Calculated properties

## Ru2CuNi in Pmm2, on the lattice of Ru2PtNi
HSE06 results
calculated band gap: 0.00 eV

## Mg<sub>3</sub>BN<sub>3</sub> in P4/mmm, no. 123, under biaxial strain of +1% in the (001) plane
LDA results
calculated band gap: 0.18 eV

## LaCo<sub>2</sub>Ge<sub>2</sub> in I4/mmm, no. 139
PBEsol results
calculated band gap: 0.00 eV

## ZrGe in P2<sub>1</sub>/m, no. 11
LAK results
calculated band gap: 0.00 eV
expt.: ZrGe (Pnma): band gap = 0 eV (metallic, no gap)

## Ag<sub>2</sub>ScF<sub>5</sub> in Immm, no. 71, at 3 GPa
HSE06 results
calculated band gap: 3.44 eV

## Ca<sub>2</sub>C<sub>4</sub>N<sub>4</sub>Se<sub>3</sub>S in P1, no. 1
HSE06 results
calculated band gap: 4.13 eV

## Ag2ZnPbS4 in I-4, -0.5% biaxial strain in the (001) plane
PBEsol results
calculated band gap: 0.00 eV

## Mg<sub>4</sub>La<sub>2</sub>AlInO<sub>2</sub> in I4/mmm, no. 139
HSE06 results
calculated band gap: 0.00 eV

## PtAg<sub>3</sub> in P4/mmm, no. 123
HSE12s results
calculated band gap: 0.00 eV

## BeCdO<sub>2</sub> in I-42d, no. 122
HSE06 results
calculated band gap: 2.89 eV

## Ir<sub>4</sub>NiSi<sub>2</sub> in R-3m, no. 166, under biaxial strain of +1.5% in the (0001) plane
r2SCAN results
calculated band gap: 0.00 eV

## CS<sub>2</sub> in R-3c, no. 167
HSE06+D3(BJ) results
calculated band gap: 3.80 eV

## ScBiO<sub>3</sub> in C2/m, no. 12
HSE06 results
calculated band gap: 3.30 eV

## Ti<sub>4</sub>ZrN<sub>4</sub> in I4/m, no. 87, lattice fixed to that of Hf<sub>4</sub>ZrN<sub>4</sub>
HSEsol results
calculated band gap: 0.00 eV

## Zr<sub>2</sub>TiGa in P4/mmm, no. 123, lattice fixed to that of Zr<sub>2</sub>TiSn
HSE12s results
calculated band gap: 0.00 eV

## NaLiIn<sub>2</sub>Te<sub>4</sub> in I-4, no. 82
HISS results
calculated band gap: 2.47 eV